{"compound": "OOH adsorbed on Mo(110) precovered with 2.3 (EtCp) per nm²", "system": "1.75 nm² cell", "method": "r2SCAN+rVV10//rev-vdW-DF2", "remark": "the same calculation in rev-vdW-DF2 missed its lab check on clean surfaces; includes a transfer of charge that depends on the cell, and is probably overstated; an adsorbed state may be short-lived; only a state on top of the layer, and a chemisorbed one may have been missed", "formation energy (against H2O(g) and H2(g)) [eV]": 4.61}
{"compound": "CH2OH on Ir(111) + 2.5 Me-amd/nm² precoverage", "system": "1.61 nm² cell, Me-amd: N,N'-dimethylacetamidinate", "method": "rev-vdW-DF2", "remark": "this method missed its lab check on clean surfaces", "formation energy (against CH4(g), H2O(g) and H2(g)) [eV]": 0.91}
{"compound": "CCHCHCCHC adsorbed on Al/Ru-terminated RuAl(110)", "method": "optB88-vdW//rev-vdW-DF2", "remark": "the same calculation in rev-vdW-DF2 missed its lab check", "formation energy (against CH4(g) and H2(g)) [eV]": 6.72}
{"compound": "an O vacancy near the interface of amorphous La2O3 on amorphous SiO2", "system": "5.8 Å into the amorphous La2O3 from interface 2, at a site bonded to 3 La, Fermi level at the VBM of amorphous La2O3, against O2 molecules", "method": "r2SCAN meta-GGA", "remark": "one site in one model; not checked against measurements", "formation energy (charge +1) [eV]": 2.50}